Simulation summary

*SiF2 → *SiF + *F over Mo(111) was studied in rev-vdW-DF2 (remark: this method missed its lab check), where its energy barrier for the surface reaction from the adsorbed initial state equals 0.24 eV and its transition-state energy referenced to the vapor-phase reactant equals -2.76 eV. Within optB88-vdW//rev-vdW-DF2, the reaction Ru(acac)2(CO)2* → Ru(CH3C(O)CHC(CH2)O)(acac)(CO)2* + H* on Ru(0001) precovered with 15.7 Si per nm² (1.59 nm² cell, acac: acetylacetonate) (remark: the same calculation in rev-vdW-DF2 missed its lab check on clean surfaces' barriers; the search may have missed a lower arrangement of the layer; the barrier may be too low, as DFT didn't follow the whole path) is found to have an energy barrier for the surface reaction from the adsorbed initial state of 0.66 eV and a transition-state energy referenced to the vapor-phase reactant of -0.43 eV.